Simulation summary

LaTaFe₄Si₄ (C2/m) was studied in SevenNet-0 (machine-learned potential), where its formation energy equals -0.54 eV per atom.

Within PBE+D3(BJ), bismuth monoselenide (BiSe) (Fm3̄m) is found to have a density of states within about 0.2 eV of the Fermi level of 0.725 states/eV per atom, a mean Fermi velocity of 9.815 10⁵ m/s and an energy relative to the P-3m1 structure of 140.4 meV/atom.

Within TPSS, PdAgSn₈ (C222) is found to have a density of states within about 0.2 eV of the Fermi level of 0.387 states/eV per atom.

A sheet of GeSb2Se4 was studied in hybrid DFT (HSE06) (remark: doubtful), where its electron affinity equals 4.56 eV.